Ag6Se8TaV (P-4m2) was studied in r2SCAN+rVV10, where its ΔEf equals -0.38 eV/atom.
Within r2SCAN meta-GGA, Ga6LaMg2 (P6/mmm) is found to have an electric field gradient Vzz at La of -0.40 ×10²¹ V/m², a lanthanum electric field gradient (EFG) asymmetry parameter of 0.00, an absolute value of the nuclear quadrupole coupling constant of lanthanum of 2.01 MHz, a max. NQR freq. (La) of 0.430 MHz, an electric field gradient Vzz at Mg of 0.32 ×10²¹ V/m² and a magnesium electric field gradient (EFG) asymmetry parameter of 0.00.
CLi2MnNaO7P (P-1) was studied in r2SCAN+U shifted to the HSE06 gap, where its RI at 589 nm (vibration direction 28° from b) equals 1.56, its refractive index n at 26° from [100] (λ = 589 nm) equals 1.63 and its n(589 nm) at 27° from c equals 1.63.
In2LaRh3 (P6/mmm) was studied in r2SCAN meta-GGA, where its electric field gradient Vzz at In equals -20.3 ×10²¹ V/m², its indium electric field gradient (EFG) asymmetry parameter equals 0.00, its absolute value of the nuclear quadrupole coupling constant of indium equals 379 MHz and its max. NQR freq. (In) equals 63.1 MHz.
PPtSn (P21/c) was studied in HSE06 hybrid DFT, where its theoretical bandgap equals 0.11 eV.
CuLaMnSi2 (I-4m2) was studied in r2SCAN meta-GGA, where its electronic DOS at the Fermi energy equals 0.42 per eV per atom.
MgZrRh (Pnma) was studied in r2SCAN meta-GGA, where its electronic DOS at the Fermi energy equals 0.66 per eV per atom.
Cl6InPbPu (P-31c) was studied in r2SCAN+rVV10, where its m*_DOS (electrons) equals 17 mₑ, its Nc at 300 K equals 1.7e+21 per cm³, its ΔE to next CB (same spin) equals 0.00 eV, its energy distance to the bottom of the conduction band of opposite spin equals 1.61 eV, its hole DOS effective mass equals 23 mₑ and its 300 K effective density of valence-band states NV equals 2.7e+21 per cm³.
Zr2Fe2Al (Cmmm) was studied in r2SCAN meta-GGA, where its ε′(633 nm) equals 2.7 and its optical dielectric constant (imaginary part, 633 nm) equals 28.
Within r2SCAN+rVV10, Rb2TeCl2F4 (I4/mmm) is found to have an electron band mass of 1.40 mₑ.
Within r2SCAN meta-GGA, FeNi14Rh (Amm2) is found to have a magnetic moment per atom of 0.88 μB per atom.
C19H19NS (P21) was studied in r2SCAN+rVV10 shifted to the HSE06 gap, where its photon energy hν at the 1 per micron onset of direct absorption equals 4.09 eV, its theoretical E_onset − Eg equals 0.15 eV, its photon energy hν at the 10 per micron onset of direct absorption equals 4.54 eV, its α_direct at λ = 589 nm equals 0.00 per μm and its ideal solar conversion efficiency of a 0.5 micron thick PV cell without phonon-assisted absorption equals 0.0 %.